Computed values

BeHg₃S₄ in I4̄2m, #121
functional: vdW-DF2
volume: 25.0 Å^3/atom

HfAlGe in Cmcm, #63
functional: HSE06
remark: doubtful: it includes the strain energy of another functional's geometry
E_form: -0.49 eV per atom

K₃SeF in Pm3̄m, #221, lattice fixed to that of K₃TeF
functional: PET-OMat-S (machine-learned potential)
longitudinal sound velocity v_l (polycrystalline): 3.490 km/s
v_t (polycrystal): 2.100 km/s
elastic Debye temperature θ_D: 221.9 K

Rb₂IrCl₂Br₄ in I4/mmm, #139
functional: SevenNet-0 (machine-learned potential)
E_form: -1.19 eV per atom